PbIBr [Pnma, No. 62] / r2SCAN+rVV10 / crystal density 6.81 g/cc / energy relative to competing phases -2 meV/atom / atomization energy per atom 2.91 eV/atom
Rb₂Hg₃Te₄ [Ibam, No. 72] / r2SCAN / crystal density 6.24 g/cc / energy relative to competing phases 13 meV/atom / atomization energy per atom 1.94 eV/atom
ordered Rb₀.₅Na₀.₅CuO₂ [Cmmm, No. 65] / r2SCAN+rVV10 / crystal density 3.93 g/cc / energy relative to competing phases 54 meV/atom / atomization energy per atom 3.82 eV/atom
AsBrCl₇ [P1̄, No. 2] / r2SCAN+rVV10 / crystal density 2.58 g/cc / energy relative to competing phases 53 meV/atom / atomization energy per atom 1.97 eV/atom
TaB₄ [Cmcm, No. 63] / r2SCAN / crystal density 9.05 g/cc / energy relative to competing phases 153 meV/atom / atomization energy per atom 6.87 eV/atom / density of states at the Fermi energy 0.21 per eV per atom
Zr₂Ru [I4/mcm, No. 140] / r2SCAN / crystal density 7.76 g/cc / energy relative to competing phases 85 meV/atom / atomization energy per atom 6.29 eV/atom / density of states at the Fermi energy 0.85 per eV per atom
Fe(OH)2F [C2] / r2SCAN / crystal density 3.43 g/cc / energy relative to competing phases 26 meV/atom / atomization energy per atom 4.20 eV/atom
Co₃Be₄B₃ [P6₃mc, No. 186] / PBE / crystal density 5.07 g/cc / atomization energy per atom 5.16 eV/atom / density of states at the Fermi energy 0.08 per eV per atom
Ca₂AuBi [Fm3̄m, No. 225] / r2SCAN / crystal density 7.42 g/cc / energy relative to competing phases 3 meV/atom / atomization energy per atom 3.40 eV/atom / density of states at the Fermi energy 0.00 per eV per atom
Rb₄BiSnI₃ [R3m, No. 160] / r2SCAN+rVV10 / crystal density 4.33 g/cc / energy relative to competing phases 40 meV/atom / atomization energy per atom 2.74 eV/atom
Ra₂AcBiO₆ [Fm3̄m, No. 225] / PBEsol / crystal density 9.02 g/cc
BaTc₂As₂ [I4/mmm, No. 139] / r2SCAN+rVV10 / crystal density 7.41 g/cc / energy relative to competing phases 79 meV/atom / atomization energy per atom 4.96 eV/atom / density of states at the Fermi energy 0.53 per eV per atom
Rb₂PdCr₉S₁₆ [P1, No. 1] / r2SCAN / crystal density 3.93 g/cc / energy relative to competing phases 25 meV/atom / atomization energy per atom 4.07 eV/atom
KNi2F7 [Imma] / r2SCAN+U / crystal density 3.60 g/cc / energy relative to competing phases 36 meV/atom
CaAg₄Si₂ [Cmmm, No. 65], ISPIN = 1 / r2SCAN / crystal density 6.74 g/cc / atomization energy per atom 3.46 eV/atom / density of states at the Fermi energy 0.31 per eV per atom
Rb2UO4 [I4/mmm] / PBE / crystal density 5.74 g/cc / energy relative to competing phases -88 meV/atom / atomization energy per atom 5.53 eV/atom
K₃Ir₂O₇ [I4/mmm, No. 139] / r2SCAN / crystal density 6.29 g/cc / atomization energy per atom 4.23 eV/atom / density of states at the Fermi energy 0.252 per eV per atom
Be₂B₂O₃ [I4₁/amd, No. 141] / r2SCAN / crystal density 3.01 g/cc / energy relative to competing phases 402 meV/atom / atomization energy per atom 6.01 eV/atom
Na₆Si₂O₇ [P1, No. 1] / r2SCAN / crystal density 2.65 g/cc / energy relative to competing phases 33 meV/atom / atomization energy per atom 4.73 eV/atom
TiOBr [Pmmn] / r2SCAN+U+rVV10 / crystal density 4.22 g/cc / energy relative to competing phases -42 meV/atom [expt.: density = 4.24 g/cm³ (orthorhombic, X-ray diffraction)]
CsTiI₃ [P6₃/mmc, No. 194] / r2SCAN+rVV10 / crystal density 4.80 g/cc / energy relative to competing phases -38 meV/atom / atomization energy per atom 3.32 eV/atom
Na₂Rh₃As [R3̄m, No. 166] / r2SCAN+rVV10 / crystal density 7.30 g/cc / energy relative to competing phases 188 meV/atom / atomization energy per atom 3.94 eV/atom / density of states at the Fermi energy 0.59 per eV per atom
YRhGa [Pnma] / r2SCAN / crystal density 7.69 g/cc / atomization energy per atom 5.08 eV/atom / density of states at the Fermi energy 0.57 per eV per atom
Cs₂Li₄Te₃ [I4/mmm, No. 139] / r2SCAN / crystal density 4.00 g/cc / energy relative to competing phases 16 meV/atom / atomization energy per atom 2.83 eV/atom